Computed values

V8Ta (I4/mmm) was studied in DFT-PBEsol, where its average DOS within approximately ±0.2 eV of the Fermi level equals 1.588 states/eV per atom.
Within DFT (LDA), trigonal Co₃CuAl₂ (P3m1, no. 156) (at a pressure of 6 GPa) is found to have an average DOS within approximately ±0.2 eV of the Fermi level of 0.958 states/eV per atom, a spin polarization near the Fermi level of -17.98 % and a largest local spin magnetic moment μ_spin of 0.973 μ_B.
Within mTASK, orthorhombic W₂CoAg (Pmm2, no. 25) (at a pressure of 6 GPa) is found to have an average DOS within approximately ±0.2 eV of the Fermi level of 0.704 states/eV per atom and a mean carrier speed at the Fermi energy of 3.644 10⁵ m/s.
tetragonal TiRu₄Ge₃ (I4/mmm, no. 139) was studied in optB88-vdW, where its average DOS within approximately ±0.2 eV of the Fermi level equals 0.148 states/eV per atom.
Within DFT (r2SCAN), monoclinic Pb₂ZnSnTe₄ (P2/m, no. 10) is found to have an average DOS within approximately ±0.2 eV of the Fermi level of 0.124 states/eV per atom.
Within LAK, rhombohedral La₂InTe (R3̄m, no. 166) is found to have an average DOS within approximately ±0.2 eV of the Fermi level of 0.474 states/eV per atom and a mean carrier speed at the Fermi energy of 4.817 10⁵ m/s.
Within vdW-DF2, trigonal CuPd₂In₂ (P3̄m1, no. 164) is found to have an average DOS within approximately ±0.2 eV of the Fermi level of 0.400 states/eV per atom.
cubic CaRuO₃ (Pm3̄m, no. 221) was studied in optB88-vdW, where its average DOS within approximately ±0.2 eV of the Fermi level equals 0.599 states/eV per atom, its spin polarization near the Fermi level equals 8.78 % and its largest local spin magnetic moment μ_spin equals 0.947 μ_B.
Within PBEsol+SOC, monoclinic Rh₃PtCu₄ (P2/m, no. 10) (at a pressure of 12 GPa) is found to have an average DOS within approximately ±0.2 eV of the Fermi level of 0.861 states/eV per atom.
Within DFT-PBEsol, Ba2PtO2F2 (I4/mmm) is found to have an average DOS within approximately ±0.2 eV of the Fermi level of 0.430 states/eV per atom.
hexagonal Zr₄HfSiN₂ (P6̄m2, no. 187) (-1.2% (0001) biaxial strain) was studied in HSE12s, where its average DOS within approximately ±0.2 eV of the Fermi level equals 0.509 states/eV per atom.
Within DFT (r2SCAN), CrP (I41md) (on the lattice of VP) (remark: doubtful) is found to have an average DOS within approximately ±0.2 eV of the Fermi level of 0.711 states/eV per atom and a spin polarization near the Fermi level of 17.86 %.